DFT results

Si DB backed by three C atoms near the interface of SiO2 with the polar faces of 4H-SiC, interface model 3, depth 0.7 Å in the 4H-SiC, SiO2 on Si-face (0001), interface 1 by DFT-r2SCAN (remark: one site in one model; shallow levels aren't counted) => stable charge state at the VBM of 4H-SiC 1 e, most stable charge state when E_F lies at the CBM of 4H-SiC -1 e